| Crystal | Space group | Case | Functional | Remark | Distance from the O atom to its nearest neighbour, Si (charge -3) [Å] | Displacement of the O atom from the lattice site (charge -3) [Å] |
|---|---|---|---|---|---|---|
| alpha-Si3N4 | P31c | O on N's site, on the 6c site with 3 Si neighbours at a mean 1.73 Å | DFT-r2SCAN | this charge state isn't settled | 1.84 | 1.61 |